orthorhombic MnIr6Ga5 (space group Immm) was studied in r2SCAN meta-GGA, where its elastic constant (C44) equals 99.4 GPa, its elastic constant (C55) equals 82.2 GPa and its elastic constant (C66) equals 106 GPa.